First-principles data

1. the reaction Hf(CH3)(Cp)* → Hf(Cp)* + CH3* on Si-terminated HfSi(210) (axes b < c < a): rev-vdW-DF2 Hf-C bond length in the transition state (breaking bond) 3.91 Å, magnitude of the imaginary frequency at the transition state in the rigid-slab approximation 126 cm^-1, net adsorbate charge at the transition state from Bader analysis -0.01 e, E_ZPE(TS) − E_ZPE(IS) -0.03 eV
2. reaction Hf(cyclo[CCHCHCHCH])(NH)* → Hf(NH)* + cyclo[CCHCHCHCH]* on Hf/N-terminated HfN(100): rev-vdW-DF2 (remark: a much lower path may exist; DFT didn't follow the whole path; the saddle is mainly another motion than the bond's breaking) Hf-C bond length in the transition state (breaking bond) 2.58 Å, magnitude of the imaginary frequency at the transition state in the rigid-slab approximation 79 cm^-1, net adsorbate charge at the transition state from Bader analysis -1.40 e, E_ZPE(TS) − E_ZPE(IS) -0.11 eV